Task: estimate the GGA-PBEsol result for CoNiSi2Ge2 (P4mm) (1 + 1 superlattice).
Answer: mean atomic volume 14 Å3/atom

Task: estimate the GGA-PBE result for Al2GaInP4 (No. 115) ((2,2) superlattice).
Answer: mean atomic volume 22 Å3/atom